Computed values

Compound; Space group; Method; Remark; ΔE_f [eV atom⁻¹]
orthorhombic TaAlRu; Pmma, #51; SCAN+rVV10; -; -0.4
tetragonal ordered Ca3Sn0.5Si0.5O; P4/mmm, #123; r2SCAN; -; -1.7
orthorhombic Bi2TeO6; Aea2, #41; LDA; doubtful: it includes the strain energy of another functional's geometry; -1.5
tetragonal Tm2PdPtSb2; P-4m2, #115; PBEsol; -; -1.0
tetragonal Cu2RhCo4Ni; P4/mmm, #123; rVV10; -; 0.1
rhombohedral Hf3Sn2O10; R-3m, #166; HSE06; doubtful: it includes the strain energy of another functional's geometry; -2.8
orthorhombic PtAu4Cu3; Pmmm, #47; HSE06; -; -0.1
monoclinic CuSnCl3; Pm, #6; SOGGA; -; -0.7
monoclinic SrCd4O5; C2/m, #12; BEEF-vdW; doubtful: it includes the strain energy of another functional's geometry; -1.4
orthorhombic W3TiS6Te2; Imm2, #44; rev-vdW-DF2; doubtful: it includes the strain energy of another functional's geometry; -0.8
triclinic AgCuHgGeTe4; P1, #1; r2SCAN; doubtful: it includes the strain energy of another functional's geometry; -0.1
orthorhombic ZrNbMo2Si2; Pmn2_1, #31; HSE06; -; -0.7